Within DFT-r2SCAN, Co₂GaGe (Fm3̄m) is found to have a max. atomic moment of 0.83 Bohr magnetons, a μ_0M of 0.36 T, a modulus of the electron spin polarization P(E_F) of 27 % and an energy gain of the FM state over the most stable alternative spin configuration of 50 meV per magnetic atom.
Na₂USe₃ (C2/m) was studied in r²SCAN+rVV10 (remark: the magnetic order is undecided), where its max. atomic moment equals 2.04 Bohr magnetons, its μ_0M equals 0.00 T and its energy gain of the FM state over the most stable alternative spin configuration equals -1 meV per magnetic atom.
Within r²SCAN+U+rVV10, MnInBr₃ (Pnma) is found to have a max. atomic moment of 4.52 Bohr magnetons, a μ_0M of 0.00 T and an energy gain of the FM state over the most stable alternative spin configuration of -1 meV per magnetic atom.
Bi₃RuO₇ (C222₁) was studied in DFT-r2SCAN, where its max. atomic moment equals 1.32 Bohr magnetons, its μ_0M equals 0.00 T and its energy gain of the FM state over the most stable alternative spin configuration equals -164 meV per magnetic atom.
Within DFT-r2SCAN, Tb2Mg (I4/mmm) (remark: 4f moments left out) is found to have a max. atomic moment of 0.21 Bohr magnetons, a μ_0M of 0.11 T and a modulus of the electron spin polarization P(E_F) of 15 %.
ZnRuO₄ (P2/c) was studied in DFT-r2SCAN, where its max. atomic moment equals 0.80 Bohr magnetons, its μ_0M equals 0.00 T and its energy gain of the FM state over the most stable alternative spin configuration equals -47 meV per magnetic atom.
Within DFT-r2SCAN, VPd₂Cu (I4/mmm) is found to have a max. atomic moment of 1.76 Bohr magnetons, a μ_0M of 0.00 T, a modulus of the electron spin polarization P(E_F) of 0.00 % and an energy gain of the FM state over the most stable alternative spin configuration of -113 meV per magnetic atom.
Ti₂V (I4/mmm) was studied in DFT-r2SCAN, where its max. atomic moment equals 2.16 Bohr magnetons, its μ_0M equals 0.00 T, its modulus of the electron spin polarization P(E_F) equals 0.00 % and its energy gain of the FM state over the most stable alternative spin configuration equals -190 meV per magnetic atom.
Ni₂Se (Cmcm) was studied in DFT-r2SCAN (remark: the magnetic order is undecided), where its max. atomic moment equals 0.57 Bohr magnetons, its μ_0M equals 0.00 T, its modulus of the electron spin polarization P(E_F) equals 0.00 % and its energy gain of the FM state over the most stable alternative spin configuration equals -1 meV per magnetic atom.
MnIr₂ (Cm) was studied in DFT-r2SCAN, where its max. atomic moment equals 3.69 Bohr magnetons, its μ_0M equals 0.00 T, its modulus of the electron spin polarization P(E_F) equals 0.00 % and its energy gain of the FM state over the most stable alternative spin configuration equals -329 meV per magnetic atom.
Within DFT-r2SCAN, Ti₂Cr₂C₃ (R3̄m) is found to have a max. atomic moment of 2.03 Bohr magnetons, a μ_0M of 0.00 T, a modulus of the electron spin polarization P(E_F) of 0.00 % and an energy gain of the FM state over the most stable alternative spin configuration of -214 meV per magnetic atom.
Within r²SCAN+rVV10, Nd₂EuS₄ (I4̄2d) (remark: 4f moments left out; the magnetic order is undecided) is found to have a max. atomic moment of 6.74 Bohr magnetons, a μ_0M of 0.51 T and an energy gain of the FM state over the most stable alternative spin configuration of 0.0 meV per magnetic atom.
Ta₂Co₃Si (P6₃/mmc) was studied in DFT-r2SCAN (remark: the magnetic order is undecided), where its max. atomic moment equals 0.08 Bohr magnetons, its μ_0M equals 0.06 T, its modulus of the electron spin polarization P(E_F) equals 12 % and its energy gain of the FM state over the most stable alternative spin configuration equals 0.0 meV per magnetic atom.
inverse Heusler Fe₂CoGa was studied in DFT-r2SCAN, where its max. atomic moment equals 2.79 Bohr magnetons, its μ_0M equals 1.59 T, its modulus of the electron spin polarization P(E_F) equals 51 % and its energy gain of the FM state over the most stable alternative spin configuration equals 104 meV per magnetic atom. In the lab, Fe2CoGa (L2_1, Fm-3m) shows a saturation moment per atom of 1.27 μB.
EuTb2S4 (I-42d) was studied in DFT-r2SCAN (remark: 4f moments left out; the magnetic order is undecided), where its max. atomic moment equals 6.76 Bohr magnetons, its μ_0M equals 0.54 T and its energy gain of the FM state over the most stable alternative spin configuration equals 0.0 meV per magnetic atom.
Within DFT-r2SCAN, Mn₇F₁₆ (C2/m) (remark: the magnetic order is undecided) is found to have a max. atomic moment of 4.17 Bohr magnetons, a μ_0M of 0.89 T and an energy gain of the FM state over the most stable alternative spin configuration of -7 meV per magnetic atom.